bare TiN(100), Si2Cl6 adsorbed on a full inhibitor layer of aniline (bound by aniline → C6H6N* + ½ H2; 4.5 per nm²), less one molecule per cell,, 1.78 nm² cell, gas at 10 Pa / transition-state theory on optB88-vdW//r²SCAN+rVV10 (remark: not checked against measurements; it binds more strongly between the inhibitors; rates may be too high at low temperature; with estimated vibrations) / log10 of the equilibrium fractional coverage of the molecular (non-dissociated) precursor state at 400 °C, ignoring its reactions -8.4
a-SiO<sub>2</sub> (4.1 OH/nm²), bis(N,N'-diisopropylacetamidinato)manganese adsorbed on a full inhibitor layer of (dimethylamino)trimethylsilane (bound by SiMe3(NMe2) + H* → SiC3H9* + C2H7N; 2.8 per nm²), at a gas pressure of 10 Pa, in a 1.45 nm² simulation cell / transition-state theory on r²SCAN+rVV10 (remark: not checked against measurements; one patch of a glass that a learned potential made; the slab has a lower form; with estimated vibrations) / log10 of the equilibrium fractional coverage of the molecular (non-dissociated) precursor state at 250 °C, ignoring its reactions -8.7
W(110), with half a layer of O in threefold hollows (2×1), tetrakis(dimethylamido)hafnium adsorbed on a full inhibitor layer of (dimethylamino)trimethylsilane (bound by SiMe3(NMe2) → SiC3H9* + C2H6N*; 1.2 per nm²), 1.70 nm² cell, gas at 10 Pa / transition-state theory on r²SCAN+rVV10 (remark: not checked against measurements; with estimated vibrations) / log10 of the equilibrium fractional coverage of the molecular (non-dissociated) precursor state at 250 °C, ignoring its reactions -7.3
bare Cu(111), bis(2,4-dimethylpentadienyl)ruthenium adsorbed on a full inhibitor layer of aniline (bound by aniline → C6H6N* + ½ H2; 5.4 per nm²), 1.48 nm² cell, gas at 10 Pa / transition-state theory on rev-vdW-DF2//r²SCAN+rVV10 (remark: not checked against measurements; with estimated vibrations) / log10 of the equilibrium fractional coverage of the molecular (non-dissociated) precursor state at 250 °C, ignoring its reactions -11.5